{"compound": "Ba2ZnTeO6", "space_group": "Fm-3m", "method": "r²SCAN", "volume [Å³ per atom]": 13.5}
{"compound": "DyMoO4Br", "space_group": "P-1", "method": "r²SCAN", "volume [Å³ per atom]": 17.6}
{"compound": "Ba2GeSe2S2", "space_group": "Ama2", "method": "r2SCAN+rVV10", "volume [Å³ per atom]": 29.9}
{"compound": "LuMoO4", "space_group": "P-1", "method": "HSE", "volume [Å³ per atom]": 13.1}